Computed values

HSE12s run on Co8N (Fm-3m), O substituting for N, 1 in 4 finished: total spin magnetic moment of the cell = 62.66 Bohr magnetons, maximum site-projected spin moment = 2.354 Bohr magnetons
r2SCAN+D3(BJ) run on TiRuO3 (P2_1/m, no. 11), Pt substitutional on Ti, 1-in-8 replacement finished: total spin magnetic moment of the cell = 2 Bohr magnetons, maximum site-projected spin moment = 0.817 Bohr magnetons
HSE03 run on Mn4BeSn7 (Imm2), far pair (remark: doubtful) finished: total spin magnetic moment of the cell = 26.64 Bohr magnetons
r2SCAN meta-GGA run on TiCu5 (F-43m, no. 216), Mn substitutional on Ti, 1-in-4 replacement (remark: doubtful) finished: total spin magnetic moment of the cell = 3.856 Bohr magnetons
r2SCAN+rVV10 run on beta-PtO2 (Pnnm), Al substituting for Pt, 1 in 8 (remark: doubtful) finished: total spin magnetic moment of the cell = 0.214 Bohr magnetons, maximum site-projected spin moment = 0.016 Bohr magnetons
r2SCAN meta-GGA run on Sc2C3N6 (R-3c, no. 167), Ga substitutional on C, 1-in-12 replacement finished: total spin magnetic moment of the cell = 1 Bohr magnetons, maximum site-projected spin moment = 0.297 Bohr magnetons
PBEsol+U run on RhSbO4 (P2_1/c, no. 14), Ti substitutional on Sb, 25% Ti doping (remark: doubtful) finished: total spin magnetic moment of the cell = 0.170 Bohr magnetons, maximum site-projected spin moment = 0.062 Bohr magnetons
r2SCAN+D3(BJ)-ATM run on BSeS (P-1), As substituting for Se, 1 in 12 finished: total spin magnetic moment of the cell = 1 Bohr magnetons, maximum site-projected spin moment = 0.207 Bohr magnetons
r2SCAN meta-GGA run on 3R-CuAlO2, Pd substitutional on Al, 1-in-13 replacement finished: total spin magnetic moment of the cell = 1 Bohr magnetons, maximum site-projected spin moment = 0.679 Bohr magnetons
DFT (PBEsol) run on LiLa2RuO6 (P21/c), neutral La-on-Ru antisite, 40-atom cell (remark: not the ground state) finished: total spin magnetic moment of the cell = 7 Bohr magnetons, maximum site-projected spin moment = 1.273 Bohr magnetons
HSE06+D3(BJ) run on Ga4Al4Se7S (P3m1), neutral Se-on-Ga antisite (site 1 of 4), 48-atom cell (remark: doubtful) finished: total spin magnetic moment of the cell = 0.500 Bohr magnetons, maximum site-projected spin moment = 0.196 Bohr magnetons
BLYP+D3(BJ) run on CdSe (R3m, no. 160), neutral Cd vacancy (site 3 of 3), 24 atoms/cell (remark: doubtful: the moment doesn't fit the electron count, so bands are partly filled on this k-mesh) finished: total spin magnetic moment of the cell = 0.873 Bohr magnetons, maximum site-projected spin moment = 0.182 Bohr magnetons
r2SCAN+rVV10 run on Cs2InCrI6 (Fm-3m, no. 225), neutral Cs vacancy, 40 atoms/cell (remark: not the ground state; doubtful: the moment doesn't fit the electron count, so bands are partly filled on this k-mesh) finished: total spin magnetic moment of the cell = 12.04 Bohr magnetons, maximum site-projected spin moment = 3.274 Bohr magnetons
r2SCAN meta-GGA run on InGa5PSb5 (P3m1, no. 156), Zn substitutional on Ga (site 1 of 5), 1-in-20 replacement (remark: doubtful: the moment doesn't fit the electron count, so bands are partly filled on this k-mesh) finished: total spin magnetic moment of the cell = 0.736 Bohr magnetons, maximum site-projected spin moment = 0.056 Bohr magnetons
r2SCAN meta-GGA run on MgAl2O4 spinel (Fd-3m, no. 227), Hg substitutional on Al, 1-in-16 replacement finished: total spin magnetic moment of the cell = 1 Bohr magnetons, maximum site-projected spin moment = 0.216 Bohr magnetons
DFT (PBEsol) run on Cs2Fe2TeI7 (P1), close pair (remark: not the ground state) finished: total spin magnetic moment of the cell = 20 Bohr magnetons, maximum site-projected spin moment = 3.549 Bohr magnetons, binding energy Eb of the defect pair (negative for attraction) = -0.736 eV
WC run on Ta2NbVN4 (P-6m2, no. 187), B substitutional on N (next to 3 Ta and 3 V), 1-in-16 replacement (remark: doubtful) finished: total spin magnetic moment of the cell = 0.212 Bohr magnetons, maximum site-projected spin moment = 0.059 Bohr magnetons
optB88-vdW run on Mg3HgZn2Te6 (P3m1, no. 156), Tl substitutional on Hg, 1-in-4 replacement (remark: doubtful: the moment doesn't fit the electron count, so bands are partly filled on this k-mesh) finished: total spin magnetic moment of the cell = 0.767 Bohr magnetons, maximum site-projected spin moment = 0.110 Bohr magnetons
DFT (PBEsol) run on Sr4AuN2I (R-3m), neutral Au vacancy, 32-atom cell (remark: doubtful: the moment doesn't fit the electron count, so bands are partly filled on this k-mesh) finished: total spin magnetic moment of the cell = 0.859 Bohr magnetons, maximum site-projected spin moment = 0.035 Bohr magnetons
vdW-DF-C09 run on BaCoO2 (P3_121, no. 152), neutral interstitial H atom, 36 atoms/cell finished: total spin magnetic moment of the cell = 26 Bohr magnetons, maximum site-projected spin moment = 2.475 Bohr magnetons
OFR2 run on LiNbO3-type ZnSnO3 (R3c, no. 161), Ag substitutional on Zn, 1-in-8 replacement finished: total spin magnetic moment of the cell = 0.999 Bohr magnetons, maximum site-projected spin moment = 0.390 Bohr magnetons
mBEEF run on Mn2Cl2BrI (Cm), neutral Cl vacancy (site 2 of 2), 24-atom cell finished: total spin magnetic moment of the cell = 1 Bohr magnetons, maximum site-projected spin moment = 4.566 Bohr magnetons
optB88-vdW run on SrCdSbBr (R-3m, no. 166), neutral interstitial H atom, 32 atoms/cell finished: total spin magnetic moment of the cell = 0.916 Bohr magnetons, maximum site-projected spin moment = 0.242 Bohr magnetons
DFT (PBEsol) run on anatase TiO2 (I41/amd), neutral Ti vacancy, 30-atom cell finished: total spin magnetic moment of the cell = 4 Bohr magnetons, maximum site-projected spin moment = 0.478 Bohr magnetons